Relaxed structures from a DFT study of interstitial H near the interface of SiO2 on Si0.5Ge0.5(001) strained to Si

They can include metastable forms and reference structures, such as a clean host or a free molecule. Learned potentials proposed many of the starting structures, and made any amorphous part.

A periodic cell (Ge88H13O138Si178, charge +1), relaxed in HSE06:
417
Lattice="10.8886 10.8886 0 -10.8886 10.8886 0 0.5626 0.159 30.5215" pbc="T T T"
O -8.024 8.153 0.155
O 2.866 8.153 0.151
O -2.513 2.666 0.273
O -2.518 13.557 0.27
Si 1.7 7.075 0.599
Si -6.948 9.307 0.641
Si 3.934 9.312 0.641
Si -6.488 15.041 0.631
Si 4.404 15.04 0.628
Si 1.697 17.963 0.597
Si -9.561 12.097 0.712
Si 1.327 12.094 0.699
Si -1.744 19.988 0.749
Si -3.377 7.336 0.781
Si -1.743 9.104 0.754
Si -3.602 12.422 0.772
Si 7.288 12.421 0.77
Si -3.38 18.224 0.775
Si -1.438 3.775 0.851
Si -1.444 14.665 0.851
Si 2.82 5.403 1.885
Ge 5.626 8.218 1.944
Si 2.816 16.286 1.877
Si -2.57 5.486 2.017
Ge -5.261 8.214 1.951
Ge 0.139 8.225 1.97
Si -8.073 10.86 2.021
Si 2.809 10.86 2.018
Ge -5.176 13.674 2.047
Ge 5.713 13.672 2.044
Si -2.574 16.375 2.015
Ge 0.135 19.109 1.968
Si -2.595 10.819 2.128
Si 8.291 10.815 2.122
Ge 0.125 2.623 2.17
Ge 0.12 13.506 2.159
Ge -6.677 6.761 3.318
Ge 4.215 6.77 3.321
Si 1.548 4.076 3.389
Ge -1.168 6.788 3.437
Si -9.397 9.535 3.433
Si 1.494 9.542 3.438
Ge -6.671 12.272 3.366
Ge 4.215 12.268 3.358
Si 1.543 14.956 3.379
Ge -1.173 17.674 3.437
Si -3.874 4.144 3.468
Si -4 9.546 3.48
Si 6.885 9.545 3.476
Si -3.873 15.037 3.471
Ge -1.251 12.159 3.564
Ge 9.633 12.154 3.558
Ge 0.188 5.389 4.845
Si -8.012 8.166 4.752
Si -2.576 8.191 4.798
Si 2.883 8.176 4.758
Si 2.884 13.642 4.787
Si -7.998 13.652 4.797
Ge -5.32 16.325 4.835
Ge 0.184 16.27 4.837
Ge 5.563 16.314 4.832
Si -2.583 19.077 4.795
Si -2.569 2.758 4.853
Ge 0.163 10.813 4.933
Ge -5.344 10.895 4.864
Ge 5.539 10.892 4.86
Si -2.563 13.655 4.856
Ge 0.152 21.69 4.925
Si -1.22 4.068 6.241
Ge -3.906 6.814 6.218
Ge 1.58 6.806 6.216
Si -6.726 9.51 6.206
Si 4.166 9.518 6.22
Ge -9.335 12.26 6.223
Ge -3.914 12.275 6.244
Ge 1.565 12.268 6.245
Ge 6.965 12.269 6.243
Si -6.687 14.979 6.231
Si 4.19 14.96 6.221
Ge -3.904 17.709 6.233
Ge 1.573 17.682 6.212
Si -1.264 9.492 6.264
Si -1.216 14.961 6.252
Si -1.279 20.373 6.264
Ge 0.158 2.741 7.649
Si -2.574 5.404 7.615
Si 2.888 5.426 7.647
Ge -5.309 8.208 7.619
Ge 0.161 8.174 7.63
Ge 5.586 8.22 7.637
Si -8.036 10.846 7.62
Si -2.577 10.868 7.641
Si 2.867 10.853 7.649
Si 8.292 10.858 7.644
Ge 5.576 13.65 7.64
Ge -5.292 13.666 7.641
Si -2.566 16.301 7.629
Si 2.872 16.285 7.637
Ge 0.143 19.044 7.621
Ge 0.165 13.644 7.67
Si 1.552 4.081 9.03
Ge -1.232 6.78 9.015
Si -3.921 9.54 9.025
Si 1.528 9.522 9.044
Ge -6.693 12.248 8.994
Ge 4.206 12.246 9.045
Ge 9.63 12.243 9.049
Si -3.888 14.98 9.047
Si 6.977 14.975 9.026
Ge 4.211 17.671 9.027
Si 1.515 20.397 9.012
Ge 4.214 6.821 9.065
Si 6.961 9.547 9.067
Ge -1.24 12.246 9.065
Si 1.546 14.979 9.076
Ge -1.231 17.667 9.05
Ge 0.163 5.403 10.426
Si -2.582 8.173 10.387
Si 8.31 8.18 10.423
Ge -5.306 10.895 10.411
Si -7.993 13.637 10.414
Si 8.279 13.64 10.445
Si 2.845 19.051 10.4
Ge 0.137 21.719 10.43
Si 2.869 8.218 10.469
Ge 0.156 10.846 10.466
Ge 5.588 10.892 10.491
Si 2.889 13.632 10.456
Si -2.569 13.653 10.47
Ge -5.258 16.319 10.457
Ge 0.155 16.304 10.495
Ge 5.615 16.301 10.452
Si -6.69 9.503 11.735
Si -1.267 4.102 11.801
Si 4.233 4.077 11.824
Ge -3.877 6.812 11.848
Ge 1.547 6.784 11.848
Si -1.28 9.491 11.799
Si 9.621 9.507 11.83
Ge -9.324 12.23 11.786
Si 4.186 9.571 11.887
Ge 1.576 12.234 11.862
Ge -3.948 12.282 11.856
Ge 6.955 12.3 11.927
Si -1.231 14.971 11.898
Si 4.224 14.971 11.852
Ge -3.871 17.704 11.884
Ge 1.55 17.713 11.902
Ge 0.135 2.741 13.12
Si -8 10.795 13.15
Si 2.942 5.413 13.231
Ge 0.08 8.138 13.206
Ge -5.308 8.239 13.172
Ge 5.607 8.238 13.24
Si -2.649 10.801 13.171
Si 8.296 10.824 13.239
Si -2.547 5.423 13.266
Si 2.874 10.885 13.348
Ge 0.186 13.615 13.252
Ge -5.307 13.695 13.32
Si -2.549 16.318 13.318
Si 2.924 16.3 13.264
Ge 0.087 19.092 13.288
Ge 5.545 13.694 13.376
Si 1.51 4.074 14.505
Ge -1.266 12.137 14.497
Ge 9.692 12.22 14.547
Si 1.464 9.446 14.581
Si -3.97 9.526 14.644
Ge -6.657 12.107 14.583
Si 1.602 14.95 14.645
Ge 4.27 17.749 14.619
Si 1.535 20.447 14.615
Ge -1.257 6.803 14.733
Ge 4.268 6.831 14.652
Si 6.961 9.548 14.695
Si 7.003 15.063 14.715
Ge 4.175 12.29 14.844
Si -3.889 15.029 14.753
Ge -1.228 17.691 14.78
Si 2.65 2.475 15.778
Si 0.046 10.731 15.88
Si -2.5 13.555 15.939
Si 8.351 13.585 15.946
Si 0.286 0.122 15.969
Ge 0.259 5.396 16.018
Si 2.82 8.167 15.991
Si 2.824 19.071 15.981
Ge -5.069 5.731 16.123
Si -2.639 8.24 16.087
Si 8.348 8.297 16.122
Ge -5.27 10.874 16.148
Ge 0.263 16.271 16.075
Ge 5.733 5.627 16.179
Ge 5.643 10.89 16.185
Si 3.01 13.884 16.234
O 1.078 11.78 16.595
O 1.396 1.466 16.66
O -7.397 14.052 16.987
Si -0.911 3.746 17.222
Si -0.807 14.509 17.23
Si 1.805 6.578 17.377
Si -6.891 9.61 17.369
Si 4.007 9.607 17.375
Si -1.485 9.782 17.367
Si 9.571 9.879 17.406
Si -3.595 12.097 17.378
Si 7.33 12.084 17.417
Si 4.233 15.497 17.354
Si 1.834 17.473 17.387
Si 4.169 4.54 17.56
Si 0.797 12.901 17.731
O 2.288 13.554 17.722
Ge -3.955 7.193 17.795
Ge 6.956 7.171 17.776
O 2.961 5.56 17.945
O -2.522 10.958 17.889
O 8.471 10.995 17.892
O 3.081 16.544 17.897
Si 0.694 2.307 18.031
H -7.83 10.58 18.006
H 3.086 10.567 18.041
H -1.368 4.265 18.515
O -4.147 12.977 18.634
H -1.26 14.926 18.567
O 5.022 14.87 18.629
H 1.818 2.981 18.686
O 1.042 7.219 18.656
O -0.939 8.986 18.692
O 6.838 12.937 18.713
O 1.115 18.103 18.702
O -0.807 19.917 18.705
Si -5.556 8.566 18.926
Si 5.358 8.555 18.911
O -5.876 15.011 18.866
O 0.118 1.155 19.02
O 0.312 12.117 19.057
Si -0.279 7.704 19.439
Si 6.316 14.306 19.401
Si -0.227 18.582 19.447
O -3.364 4.502 19.477
O -1.318 6.453 19.507
Si -4.542 14.311 19.455
O -3.304 15.362 19.488
O -1.297 17.358 19.455
Si -2.893 6.053 19.7
Si -2.861 16.927 19.684
O -4.957 9.849 19.769
O 5.956 9.835 19.765
O 4.757 7.519 20.036
O -6.148 7.536 20.059
Si -0.019 1.196 20.648
Si 0.035 12.143 20.646
O 0.187 8.18 20.905
O -4.959 13.882 20.935
O 5.827 13.977 20.884
O 0.174 19.014 20.947
O -1.552 12.071 21.011
O 0.705 2.555 21.105
O 9.305 12.061 21.077
O -10.202 10.749 21.226
O 0.663 13.517 21.177
O -3.141 6.351 21.284
Si -5.233 10.381 21.28
Si 5.632 10.385 21.261
O 0.72 10.806 21.264
O 4.653 11.662 21.306
O -3.116 17.231 21.269
O -6.245 11.633 21.362
O -7.596 13.836 21.481
O 3.249 13.84 21.54
Si 4.556 7.646 21.644
Si -6.325 7.651 21.671
Si -6.152 13.194 21.774
Si 4.707 13.217 21.755
O 1.598 4.914 21.896
Si 0.074 9.458 21.89
O 7.028 10.844 21.908
O -3.829 10.873 21.87
O 1.596 15.861 21.915
Si 0.047 20.308 21.903
Si 1.806 3.298 22.031
O 3.037 7.217 21.975
O 3.036 18.159 22.021
O -5.922 9.163 22.099
O 4.897 9.178 22.058
O -1.504 9.721 22.149
Si -2.276 11.141 22.136
Si 1.776 14.243 22.083
O 9.356 9.686 22.151
Si 8.579 11.103 22.178
O -5.379 6.63 22.474
O 5.534 6.669 22.466
Si -3.877 6.1 22.712
Si -3.861 17.001 22.698
Si 2.323 6.036 22.814
Si 2.322 16.966 22.844
O -3.906 15.441 23.146
O -3.89 4.536 23.15
O 0.818 9.151 23.278
O -5.697 13.421 23.307
O 5.218 13.404 23.278
O 0.794 20.057 23.298
O 1.54 2.74 23.517
O 3.467 5.23 23.622
O 8.741 11.799 23.611
O -2.138 11.853 23.567
O 1.499 13.725 23.582
O 3.459 16.139 23.638
O 1.316 6.665 23.897
O -3.217 6.952 23.915
O 1.323 17.585 23.941
O -3.179 17.847 23.895
Si -4.683 14.393 24.12
Si 6.208 14.378 24.113
H 1.958 3.152 24.277
H 1.945 14.13 24.33
Si 0.66 8.039 24.437
Si 0.662 18.957 24.473
O -0.884 7.747 24.709
O -0.876 18.66 24.768
Si -2.787 12.103 25.016
Si 8.083 12.085 25.049
O 7.21 13.441 24.96
O -3.674 13.453 24.953
Si 3.912 5.108 25.159
Si -2.3 7.224 25.22
O 5.337 15.242 25.165
O -5.549 15.256 25.178
Si 3.922 16.004 25.167
Si -2.3 18.112 25.227
O -3.687 10.811 25.44
O 7.17 10.805 25.471
O 2.742 4.189 25.809
O 4.031 6.563 25.831
O 1.345 8.56 25.783
O 2.75 15.096 25.829
O 4.059 17.458 25.839
O 1.363 19.503 25.799
O -2.124 5.83 26.038
O -1.558 12.34 26.034
O -2.132 16.711 26.033
O 9.311 12.328 26.067
O -2.907 8.381 26.185
O 7.95 8.364 26.189
O -5.428 8.822 26.213
O 5.433 8.815 26.224
H 2.789 10.567 26.316
Si 6.87 9.544 26.449
Si -3.992 9.559 26.432
H -8.066 10.604 26.352
O 0.775 2.664 26.67
O 0.782 13.561 26.68
Si 4.535 7.649 26.921
Si -6.327 7.663 26.921
Si -8.735 9.439 26.94
Si 2.123 9.407 26.918
Si 2.047 3.551 27.119
Si 2.054 14.445 27.131
Si -0.717 2.233 27.169
Si -0.715 13.123 27.157
O -1.493 3.622 27.505
Si -1.885 5.2 27.51
O 3.241 8.392 27.549
O -1.5 14.506 27.501
Si -1.89 16.084 27.505
O -7.618 8.411 27.55
O -7.74 13.512 27.842
O 3.157 13.511 27.844
O -3.972 10.179 27.934
O -5.56 15.037 27.931
O 5.33 15.048 27.928
O -5.464 6.839 28.025
O 5.404 6.825 28.02
O 1.074 9.934 28.035
O 6.903 10.154 27.954
O 1.633 4.759 28.093
O 1.64 15.648 28.111
O 1.109 20.844 28.065
O -0.674 6.041 28.211
O -0.675 16.925 28.201
O -3.258 5.372 28.337
O -5.493 12.348 28.29
O 5.411 12.354 28.278
O -3.263 16.262 28.331
O -0.514 1.186 28.395
O -0.527 12.066 28.378
Si -6.299 13.723 28.535
Si 4.601 13.726 28.529
Si -4.847 16.341 28.599
Si 6.048 16.347 28.601
Si -4.715 11.122 29.016
Si 6.17 11.124 29.019
Si 0.606 5.527 29.068
Si 0.138 10.75 29.067
Si 11.034 10.756 29.085
Si 0.602 16.42 29.069
O -0.969 9.742 29.699
O 9.924 9.736 29.694
O 1.441 6.703 29.796
O -5.772 10.214 29.842
O 5.1 10.235 29.848
O 1.433 17.601 29.792
H -3.108 7.253 29.874
H -3.111 18.137 29.869
O -3.625 11.797 29.99
O 7.266 11.797 29.987
O 0.031 4.476 30.137
O 4.427 14.047 30.107
O -6.476 14.052 30.112
O 0.022 15.374 30.139
H 2.484 2.239 30.226
O 5.778 5.386 30.203
H 2.495 13.14 30.232
O 5.779 16.278 30.204
O -9.93 11.197 30.406
O 0.978 11.197 30.369

A periodic cell (Ge88H13O138Si178, net moment 1 μB), relaxed in HSE06:
417
Lattice="10.8886 10.8886 0 -10.8886 10.8886 0 0.5626 0.159 30.5215" pbc="T T T"
O -8.024 8.156 0.15
O 2.866 8.153 0.149
O -2.513 2.668 0.272
O -2.517 13.556 0.27
Si 1.7 7.075 0.598
Si -6.949 9.31 0.639
Si 3.936 9.311 0.64
Si -6.486 15.04 0.636
Si 4.405 15.042 0.63
Si 1.698 17.965 0.597
Si -9.562 12.1 0.711
Si 1.326 12.097 0.703
Si -1.743 19.99 0.748
Si -3.378 7.337 0.78
Si -1.743 9.102 0.753
Si -3.602 12.422 0.773
Si 7.288 12.424 0.773
Si -3.379 18.225 0.775
Si -1.44 3.777 0.854
Si -1.443 14.664 0.852
Si 2.817 5.401 1.883
Ge -5.263 8.216 1.949
Ge 5.626 8.217 1.945
Si 2.817 16.289 1.877
Si -2.572 5.487 2.018
Ge 0.137 8.222 1.969
Si -8.075 10.861 2.019
Si 2.809 10.859 2.016
Ge -5.175 13.671 2.049
Ge 5.713 13.673 2.046
Si -2.573 16.375 2.014
Ge 0.135 19.11 1.967
Si -2.596 10.817 2.126
Si 8.292 10.816 2.122
Ge 0.123 2.623 2.171
Ge 0.121 13.508 2.163
Ge -6.677 6.763 3.318
Ge 4.214 6.767 3.32
Si 1.547 4.074 3.389
Ge -1.169 6.787 3.438
Si -9.397 9.536 3.433
Si 1.493 9.537 3.435
Ge -6.672 12.271 3.367
Ge 4.216 12.268 3.358
Si 1.545 14.959 3.381
Ge -1.172 17.675 3.436
Si -3.874 4.144 3.471
Si -4.001 9.545 3.48
Si 6.886 9.545 3.476
Si -3.873 15.036 3.471
Ge -1.253 12.155 3.563
Ge 9.633 12.153 3.561
Ge 0.187 5.387 4.846
Si -8.013 8.167 4.753
Si -2.579 8.188 4.798
Si 2.88 8.172 4.756
Si -8 13.65 4.798
Si 2.887 13.643 4.786
Ge -5.322 16.321 4.834
Ge 0.185 16.272 4.838
Ge 5.563 16.315 4.833
Si -2.583 19.077 4.796
Si -2.569 2.758 4.855
Ge 0.158 10.804 4.929
Ge -5.347 10.893 4.865
Ge 5.54 10.893 4.86
Si -2.565 13.651 4.855
Ge 0.152 21.69 4.927
Si -1.22 4.065 6.245
Ge -3.906 6.812 6.222
Ge 1.578 6.803 6.218
Si -6.727 9.509 6.208
Si 4.165 9.515 6.215
Ge -9.336 12.259 6.227
Ge -3.917 12.273 6.245
Ge 1.561 12.261 6.23
Ge 6.966 12.269 6.245
Si -6.689 14.976 6.232
Si -1.217 14.958 6.247
Si 4.194 14.96 6.223
Ge -3.906 17.706 6.228
Ge 1.574 17.683 6.214
Si -1.269 9.486 6.267
Si -1.278 20.372 6.266
Si -2.573 5.401 7.618
Si 2.885 5.421 7.649
Ge -5.311 8.205 7.62
Ge 0.156 8.166 7.632
Ge 5.582 8.216 7.631
Si -8.037 10.844 7.625
Si -2.585 10.862 7.643
Si 2.862 10.852 7.636
Si 8.293 10.858 7.646
Ge -5.297 13.661 7.644
Ge 5.582 13.652 7.645
Si -2.568 16.297 7.621
Si 2.874 16.285 7.637
Ge 0.144 19.045 7.625
Ge 0.156 2.738 7.656
Ge 0.162 13.631 7.655
Si 1.552 4.076 9.038
Ge -1.231 6.77 9.025
Si -3.93 9.537 9.033
Si 1.523 9.525 9.035
Ge -6.697 12.246 9.002
Ge 4.199 12.244 9.031
Si -3.89 14.98 9.042
Si 6.988 14.971 9.038
Ge -1.234 17.661 9.043
Ge 4.212 17.672 9.033
Si 1.514 20.397 9.02
Ge 4.212 6.819 9.062
Si 6.957 9.543 9.059
Ge -1.244 12.244 9.059
Ge 9.631 12.238 9.058
Si 1.545 14.961 9.055
Ge 0.162 5.39 10.441
Si -2.586 8.168 10.389
Si 8.307 8.177 10.413
Ge -5.321 10.885 10.425
Si -7.997 13.631 10.426
Si 2.888 13.629 10.447
Si 2.842 19.049 10.409
Ge 0.139 21.718 10.444
Si 2.863 8.222 10.456
Ge 0.151 10.846 10.46
Ge 5.579 10.893 10.473
Si -2.577 13.646 10.465
Si 8.293 13.638 10.464
Ge -5.259 16.317 10.453
Ge 0.149 16.274 10.465
Ge 5.619 16.299 10.454
Si -1.239 4.079 11.843
Si 4.235 4.079 11.824
Ge 1.55 6.792 11.841
Si -6.713 9.51 11.766
Si -1.285 9.492 11.795
Si 9.617 9.493 11.826
Ge -9.324 12.228 11.808
Si 4.228 14.96 11.847
Ge -3.873 6.805 11.857
Si 4.178 9.578 11.872
Ge 1.57 12.236 11.853
Ge -3.957 12.283 11.856
Ge 6.949 12.284 11.913
Si -1.239 14.964 11.887
Ge -3.875 17.706 11.877
Ge 1.542 17.67 11.866
Ge 0.174 2.732 13.189
Si 2.95 5.433 13.22
Ge 0.075 8.14 13.197
Ge -5.311 8.234 13.174
Ge 5.604 8.255 13.221
Si -8.029 10.793 13.198
Si -2.658 10.798 13.167
Si 8.296 10.825 13.227
Ge 0.178 13.614 13.245
Si 2.925 16.29 13.25
Ge 0.086 19.035 13.243
Si -2.537 5.418 13.278
Si 2.869 10.89 13.339
Ge -5.322 13.681 13.324
Si -2.557 16.311 13.309
Ge 5.553 13.686 13.367
Si 1.582 4.093 14.537
Ge -1.277 12.139 14.491
Ge 4.272 6.857 14.639
Si -3.98 9.529 14.646
Si 1.455 9.454 14.571
Ge -6.695 12.142 14.612
Ge 9.705 12.168 14.559
Si 1.597 14.951 14.635
Ge 4.268 17.736 14.615
Si 1.474 20.383 14.594
Ge -1.247 6.809 14.738
Si 6.957 9.548 14.687
Si -3.903 15.034 14.743
Si 7.018 15.039 14.719
Ge 4.174 12.289 14.834
Ge -1.246 17.687 14.772
Si 2.755 2.586 15.902
Si 0.032 10.731 15.876
Si -2.516 13.558 15.928
Si 8.381 13.561 15.939
Si 0.1 21.64 15.94
Ge 0.272 5.401 16.01
Si 2.816 8.184 15.98
Si 2.813 19.058 15.962
Ge -5.065 5.715 16.113
Si -2.644 8.245 16.084
Si 8.281 8.245 16.128
Ge -5.289 10.882 16.135
Ge 0.256 16.272 16.063
Ge 5.764 5.68 16.162
Ge 5.645 10.897 16.176
Si 3.007 13.883 16.222
O 1.074 11.767 16.595
O 1.688 1.789 16.874
O -7.133 14.161 16.983
Si -0.899 3.749 17.207
Si -0.812 14.504 17.209
Si 4.231 15.492 17.348
Si 1.807 6.599 17.371
Si -6.915 9.611 17.352
Si 4.016 9.609 17.365
Si -1.508 9.797 17.369
Si 9.469 9.781 17.391
Si -3.623 12.11 17.367
Si 7.34 12.078 17.415
Si 1.835 17.469 17.377
Si 4.263 4.667 17.604
Si 0.792 12.899 17.719
O 2.282 13.552 17.71
Ge 6.954 7.143 17.798
Ge -3.964 7.191 17.786
O -2.54 10.98 17.89
O 8.434 10.954 17.904
O 3.075 16.532 17.895
O 2.996 5.628 17.957
H -7.853 10.57 17.998
Si 0.788 2.449 18.088
H 3.104 10.563 18.053
H -1.455 4.356 18.415
H -1.256 14.919 18.549
O 1.035 7.251 18.642
O -4.186 13.017 18.605
O 5.015 14.862 18.626
O -0.958 9.007 18.7
O 6.84 12.937 18.708
O 1.114 18.1 18.691
O -0.865 19.866 18.709
H 1.678 3.323 18.883
Si 5.355 8.542 18.908
Si -5.574 8.567 18.905
O -5.795 15.178 18.937
O 0.213 1.26 19.05
O 0.312 12.126 19.056
Si -0.287 7.719 19.429
Si 6.314 14.303 19.394
Si -0.23 18.564 19.444
O -3.377 4.508 19.488
O -1.322 6.468 19.505
Si -4.522 14.339 19.473
O -1.273 17.316 19.481
O -3.234 15.326 19.554
Si -2.896 6.057 19.689
Si -2.838 16.906 19.701
O 5.948 9.828 19.762
O -4.982 9.853 19.757
O 4.736 7.527 20.044
O -6.151 7.535 20.051
Si 0.031 12.146 20.641
Si 0.001 1.216 20.652
O 0.184 8.186 20.901
O -4.96 13.858 20.933
O 5.823 13.973 20.878
O 0.183 19.008 20.94
O -1.557 12.072 21.005
O 9.312 12.05 21.049
O 0.679 2.548 21.237
O -10.2 10.747 21.215
O 0.655 13.517 21.185
O -3.14 6.361 21.278
Si -5.245 10.379 21.27
Si 5.634 10.383 21.256
O 0.715 10.811 21.264
O 4.65 11.658 21.308
O -3.113 17.249 21.278
O -6.258 11.627 21.381
O -7.598 13.841 21.498
O 3.245 13.835 21.54
Si -6.324 7.647 21.661
Si 4.553 7.652 21.65
Si 4.706 13.213 21.75
Si -6.156 13.191 21.78
O 1.601 4.915 21.938
Si 0.069 9.46 21.885
O 7.031 10.848 21.896
O -3.835 10.869 21.853
O 1.595 15.857 21.919
Si 0.049 20.308 21.885
O 3.035 7.228 21.997
O 3.039 18.155 22.018
Si 1.817 3.3 22.09
O -5.921 9.158 22.095
O 4.904 9.182 22.068
O -1.509 9.722 22.147
O 9.358 9.681 22.141
Si -2.284 11.139 22.125
Si 1.775 14.239 22.084
Si 8.587 11.102 22.153
O -5.378 6.63 22.471
O 5.532 6.674 22.471
Si -3.874 6.104 22.702
Si -3.862 17.01 22.7
Si 2.329 6.045 22.837
Si 2.324 16.964 22.842
O -3.887 4.541 23.146
O -3.904 15.448 23.147
O 0.81 9.154 23.277
O -5.692 13.425 23.313
O 5.217 13.406 23.274
O 0.791 20.055 23.287
O 1.616 2.763 23.594
O 3.481 5.245 23.64
O 8.747 11.798 23.591
O -2.15 11.851 23.559
O 1.504 13.72 23.585
O 3.462 16.136 23.637
O 1.328 6.676 23.927
O -3.21 6.955 23.908
O 1.329 17.585 23.943
O -3.184 17.853 23.904
Si -4.678 14.398 24.119
Si 6.212 14.378 24.103
H 2.052 3.198 24.331
H 1.959 14.126 24.327
Si 0.663 8.052 24.444
Si 0.664 18.96 24.463
O -0.879 7.752 24.726
O -0.871 18.657 24.77
O 7.218 13.441 24.946
Si -2.787 12.105 25.011
Si 8.096 12.087 25.029
O -3.668 13.459 24.955
Si 3.931 5.119 25.173
Si -2.301 7.226 25.216
O 5.342 15.237 25.163
O -5.535 15.261 25.187
Si 3.928 16.002 25.164
Si -2.297 18.116 25.229
O -3.688 10.816 25.443
O 7.185 10.808 25.466
O 2.76 4.204 25.831
O 4.05 6.574 25.843
O 1.349 8.589 25.785
O 2.756 15.096 25.83
O 4.067 17.455 25.837
O 1.366 19.511 25.789
O -2.13 5.832 26.036
O -1.553 12.34 26.025
O 9.325 12.335 26.045
O -2.133 16.714 26.036
O -2.914 8.381 26.181
O 7.959 8.369 26.196
O -5.432 8.828 26.216
O 5.443 8.827 26.233
H 2.804 10.585 26.333
Si -3.995 9.562 26.431
Si 6.883 9.553 26.45
H -8.058 10.605 26.358
O 0.782 2.673 26.676
O 0.784 13.562 26.68
Si -6.327 7.663 26.919
Si 4.546 7.662 26.932
Si -8.734 9.439 26.936
Si 2.132 9.423 26.924
Si 2.055 3.555 27.129
Si 2.056 14.446 27.129
Si -0.713 2.235 27.158
Si -0.714 13.123 27.152
O -1.496 3.62 27.497
Si -1.885 5.199 27.504
O -7.622 8.405 27.546
O -1.501 14.505 27.497
Si -1.89 16.083 27.505
O 3.247 8.403 27.553
O -7.736 13.508 27.847
O 3.157 13.512 27.844
O -3.971 10.178 27.934
O -5.564 15.046 27.934
O 5.33 15.05 27.927
O -5.461 6.841 28.025
O 5.412 6.837 28.034
O 1.083 9.944 28.043
O 6.915 10.166 27.953
O 1.641 4.758 28.108
O 1.641 15.649 28.109
O 1.108 20.842 28.06
O -0.67 6.037 28.203
O -0.675 16.923 28.203
O -3.256 5.371 28.336
O -5.483 12.354 28.286
O 5.41 12.355 28.28
O -3.262 16.259 28.334
O -0.531 12.066 28.373
O 10.37 12.071 28.381
Si -6.294 13.725 28.537
Si 4.601 13.728 28.53
Si -4.845 16.346 28.606
Si 6.05 16.348 28.601
Si -4.713 11.124 29.015
Si 6.172 11.127 29.02
Si 0.605 5.53 29.07
Si 0.136 10.755 29.07
Si 11.034 10.758 29.078
Si 0.603 16.419 29.07
O -0.969 9.742 29.696
O 9.925 9.739 29.691
O 1.437 6.71 29.793
O -5.775 10.219 29.839
O 5.105 10.23 29.844
O 1.433 17.6 29.792
H -3.107 7.252 29.873
H -3.109 18.14 29.869
O -3.622 11.797 29.989
O 7.265 11.802 29.989
O 0.025 4.483 30.139
O -6.469 14.05 30.114
O 4.426 14.051 30.107
O 0.024 15.369 30.138
H 2.486 2.248 30.231
O 5.781 5.386 30.209
H 2.495 13.138 30.232
O 5.781 16.279 30.203
O -9.928 11.206 30.394
O 0.968 11.206 30.374
